crystal  theory  remark  activation barrier from the adsorbed reactant [eV]
SiI3(ads) → SiI2(ads) + I(ads) on Si-terminated Mo5Si3(110)  optB88-vdW//rev-vdW-DF2  the same calculation in rev-vdW-DF2 missed its lab check; the barrier may be too low, as DFT didn't follow the whole path; the saddle is mainly another motion than the bond's breaking  0.06
CH3CH2C* → CH3CHC* + H* on Ir(100)  optB88-vdW//rev-vdW-DF2  the same calculation in rev-vdW-DF2 missed its lab check  0.75
CH3CHCH(ads) → CH2CHCH(ads) + H(ads) on Al-terminated NiAl(100)  RPBE//rev-vdW-DF2  -  1.08
CF3CO* → CCF3* + O* on Rh(100)  optB88-vdW//rev-vdW-DF2  the same calculation in rev-vdW-DF2 missed its lab check  1.01